Simulation summary

Lu$_{5}$In$_{3}$O (I4/mcm, #140) was studied in DFT (r2SCAN), where its Tc with μ* = 0.10 equals 0.00 K and its Tc with μ* = 0.16 equals 0.00 K.